DFT results

1. Ga dangling bond with three N back-bonds where Mg replaces the Ga, near the Si3N4/Al0.25Ga0.75N interface on the polar faces, site in Al0.25Ga0.75N, distance to interface 1 = 0.6 Å, Al0.25Ga0.75N(0001) metal face next to Si3N4: r2SCAN (remark: one site in one model; not checked against measurements) passivation reaction energy (negative if exothermic) exchanging atoms with hcp Mg and α-Ga (Fermi level at mid-gap of Al0.25Ga0.75N) -0.99 eV